First-principles data

| Compound | Space group | System | Method | Electron affinity χ [eV] |
|---|---|---|---|---|
| Na2ScO6I | R-3 | (11-20) slab, 5.5 Å film | HSE06 hybrid DFT | 3.37 |
| Li2O | P42/mnm | (100) slab, 10.7 Å film | DFT-LDA | 1.29 |
| Rb2MgCdF6 | Fm-3m | (110) slab, 11.9 Å film | r2SCAN meta-GGA | 3.79 |
| RbSr2TaO5 | Immm | (010) surface, 12.5 Å film | r2SCAN meta-GGA | 2.56 |
| Fr2RbSb | P63/mmc | (0001) slab, 18.0 Å film | mBEEF | 1.66 |
| CuInS2 | - | (010) film, about 8 Å thick (on the ordered crystal's own axes), with Se for the outermost S | MGGAC | 4.19 |
| LaYCu2O4 | P-3m1 | (11-20) slab, 3.7 Å film | r2SCAN meta-GGA | 1.73 |
| CsCNSe | Pnma | (100) slab, 12.1 Å film | HSEsol | 1.36 |
| InTe | I4/mcm | (101) slab, 5.4 Å film | WC | 4.11 |
| AgInS2 | Pna21 | (100) slab, 3.5 Å film | HSEsol | 3.39 |
| InSbSe3 | - | sheet | DFT-LDA | 5.11 |
| Sb2AsS2 | C2/m | 2D form, 2 layers | SCAN+rVV10 | 3.72 |